According to PBEsol, a 2-atom Mg cluster on bare ZrN(100) (lowest form found, unreacted with the surface) (remark: the same calculation in r2SCAN+rVV10 missed its lab check) has an E$_b$ = [n E$_{adatom}$/slab − E$_{cluster}$/slab − (n − 1) E$_{slab}$]/n of 0.21 eV, a binding energy of one atom to the rest of the adsorbed cluster, relative to an isolated adatom (positive if bound) of 0.43 eV, an excess energy per atom relative to the bulk metal of 0.43 eV and an energy released per atom on forming the adsorbed cluster from free gas-phase atoms (positive if exothermic) of 1.28 eV. According to LAK with a full core hole on r2SCAN geometries, an O atom (neighbours Ga at 1.85 Å (which has 4 O), Zn at 1.92 Å (4 O), Zn at 1.94 Å (4 O)) in a-Ga-Zn-O (cation ratio Ga:Zn = 1:2) (pristine, quenched model 1, 1 eV broadening, energies calibrated against the measured ZnO peak) (remark: not checked against measurements; a learned potential made the glass) has an O K-edge absorption cross section at the 1st of 5 peaks of 0.96 Mb, a maximum cross-section σ$_{max}$ of O K-edge absorption peak 2 of 5 of 0.86 Mb, an O K-edge XANES intensity at the top of peak 3 of 5 (as a cross section) of 0.56 Mb, a maximum cross-section of the 4th of 5 peaks in the O K-edge absorption spectrum of 0.52 Mb and a maximum cross-section of the 5th of 5 peaks in the O K-edge absorption spectrum of 0.38 Mb. According to HSE06-D3(BJ)//r2SCAN+rVV10, the reaction SiH4(g) → SiH3* + H* (dissociative adsorption; SiH3 goes to the N atom and H to the Ga atom) at two top atoms that face each other across a trough (bare Ga and bare N) on clean (10-10)-oriented GaN surface (A = 1.32 nm² per surface cell) (remark: not checked against measurements) has a binding energy before reaction (negative if bound) of -0.57 eV and a reaction energy ΔE, separated reactants → product of -2.00 eV. According to LAK on r2SCAN geometries, F-43m AlP containing 3.8×10²⁰ cm⁻³ of Zn_Al defects (1.56% of Al sites) (periodic charge-neutral doping, pristine r2SCAN lattice constants, SOC not included) (remark: not checked against measurements) has a depth of E$_F$ below the valence-band edge for rigid undoped-host bands with the same hole count of 0.080 eV and a Fermi-level density of states N(E$_F$) for the same number of holes in rigid host bands of 7e+21 per eV per cm³. At the ωB97M-V//ωB97X-D3(BJ) level, ScCl$_3$ + Ga(CH$_3$)$_3$ → Sc(CH$_3$)Cl$_2$ + Ga(CH$_3$)$_2$Cl (gas-phase ligand exchange) (remark: not checked against measurements) shows a Δ$_r$H(298 K) of 63.8 kJ/mol, a Gibbs free energy of reaction at 100 °C and 1 bar of 54.8 kJ/mol, a Gibbs free energy of reaction at 200 °C and 1 bar of 52.2 kJ/mol, a Gibbs free energy of reaction at 300 °C and 1 bar of 49.6 kJ/mol and a Gibbs free energy of reaction at 400 °C and 1 bar of 46.9 kJ/mol. According to ωB97X-D3(BJ), gaseous TiCl3(hfac)⁺ (doublet, cation of: trichloro(hexafluoroacetylacetonato)titanium) has a minimum Cl-Ti-O angle of 91 degrees, a largest ∠Cl–Ti–O of 142 degrees and an O–Ti–O angle of 85 degrees. At the HISS level, a Si vacancy with added 3 H near the interface of HfO2/SiO2 on Si(001) (3.0 Å into the Si from interface 1, the upper (001) face of Si against SiO2) (remark: one site in one model; a nearby site is lower; a lower state of another sort isn't counted; not checked against measurements) shows an energy required to remove 3 H as free atoms, with the charge staying at +1 of 9.78 eV, an energy required to remove 3 H as free atoms, with the charge staying at 0 of 9.91 eV, an energy required to remove 3 H as free atoms, with the charge staying at -1 of 9.38 eV, an energy to remove 3 H atoms to the free-atom limit, Fermi level at the top of the Si valence band of 9.78 eV, an energy to remove 3 H atoms to the free-atom limit, Fermi level at the Si midgap of 9.91 eV and a binding energy relative to 3 free H atoms (positive if bound), Fermi level at the CBM of Si of 9.38 eV. According to r2SCAN on HSE06 geometries, C$_{O}$–Mg$_{Al}$ in corundum (Al$_2$O$_3$) (charge -1, spin 1, about C1 symmetry, nucleus: Al with 5 O at 1.87 to 2.01 Å and 1 C at 1.90 Å, 1.9 Å from the atom with the most spin) (remark: the isotropic part lacks core polarization) has an isotropic hyperfine parameter a for ²⁷Al of -31.7 MHz and a ²⁷Al anisotropic hyperfine constant b (A∥ = a + 2b) of 1.17 MHz.